In2GaAs3 [I-4m2], neutral Ga vacancy, 30-atom cell by LDA → average outward displacement of the defect's nearest neighbors -0.284 Å, largest host-atom relaxation distance 0.295 Å